Calculated properties

| Crystal | Symmetry | Case | Method | Remark | Result |
|---|---|---|---|---|---|
| MnPt<sub>3</sub>O<sub>8</sub> | - | Cr incorporated on the Pt sublattice (CrPt) in a sheet, 1 in 9 | LDA+U | - | total spin moment per cell 11 μB; highest spin magnetic moment among all atomic sites 3.115 μB |
| Ba2Mn2Al5In | I4/mmm | - | PET-OMat-S (machine-learned potential) | - | Voigt–Reuss–Hill shear modulus 43.68 GPa; VRH Young's modulus 105.2 GPa; Γ-point frequency of the computational cell's topmost phonon branch 390.2 cm-1; mixing enthalpy with respect to Pm-3m BaMnAl<sub>3</sub> and Pm-3m BaMnIn<sub>3</sub> 14.88 meV/atom; VRH Poisson's ratio 0.204; longitudinal sound speed in the polycrystalline material 5.034 km s⁻¹ |
| GeO | Pmn21 | sheet, 1 layer | r2SCAN+rVV10 | - | theoretical energy gap 3.23 eV |
| PdCu2 | I4/mmm | (001) surface, 13.4 Å film | vdW-DF-cx | doubtful: it includes the strain energy of another functional's geometry | surface energy γ 2.24 J/m² |
| ordered Mg<sub>2.5</sub>Zn<sub>0.5</sub>Ga<sub>2</sub> | P4/mmm, #123 | - | PBEsol | - | atomic volume 18.4 A^3/atom |
| YTi<sub>2</sub>Rh<sub>2</sub> | I4/mmm, #139 | neutral Rh vacancy defect (VRh), 25-atom cell, from the pure elements | r2SCAN+D3(BJ)+SOC | doubtful: it includes the strain energy of another functional's geometry | E<sub>form</sub> 3.79 eV |
| PtAgBi<sub>2</sub>O<sub>6</sub> | R3, #146 | neutral Ag-on-Bi antisite defect (AgBi) (site 2 of 2), 30-atom cell | HSEsol | doubtful: the average over energy may be far from the value at the Fermi level itself, and can even change the other way | density of states N(E) averaged over approximately E<sub>F</sub> ± 0.4 eV 0.114 states/eV per atom |
| In<sub>2</sub>HfO<sub>5</sub> | Cmcm, #63 | (001) facet, 5.4 Å film | HSE06 | - | CBM depth below vacuum 3.40 eV |
| hafnium monosulfide | I4<sub>1</sub>md, #109 | (110) facet, 11.9 Å film | HSE06 | - | CBM depth below vacuum 2.64 eV |
| CoNiSi | Pnma, #62 | (110) facet, 4.4 Å film | PBEsol+DMFT | - | maximum PM-phase persistent d-shell moment 0.778 μB; highest instantaneous on-site magnetic moment of the d electrons 1.551 μB; quasiparticle mass renormalization 1.868 |
| NiPo | P63/mmc | Zn substituting for Ni, 1 in 16 | r2SCAN | - | density of states N(E) averaged over approximately E<sub>F</sub> ± 0.4 eV 0.606 states/eV per atom |
| GeSi<sub>3</sub>C<sub>3</sub>Sn | C2, #5 | neutral C vacancy defect (VC) (site 4 of 4), 32-atom cell | HSE06 | - | average outward displacement of the defect's nearest neighbors 0.100 Å; largest atomic shift in the host crystal 0.310 Å |